Calculated properties

With r²SCAN, we obtain for VNiZn (No. 59) an elastic constant C44 of 95.6 GPa, an elastic constant C55 of 79.3 GPa and an elastic constant C66 of 91.5 GPa.
With r²SCAN, we obtain for Na2GaAlS4 (I-4) an electron band mass of 0.34 m_0.
With r²SCAN, we obtain for GdCo12B6 (No. 166) a local magnetic moment on Gd of -7.14 Bohr magnetons and a local magnetic moment on B of -0.06 Bohr magnetons. When it is measured, the ordered moment is 6.9 μB (for Gd, 4 K, neutron diffraction).
Calculations on KBeH3 (No. 14) with r2SCAN shifted to the HSE06 gap yield a refractive index n (λ → ∞) of 1.58, an electronic dielectric constant of 2.50, an index of refraction at 589 nm of 1.61, a static electronic birefringence of 0.018, a birefringence (λ = 589 nm) of 0.021 and an Abbe number Vd of 34.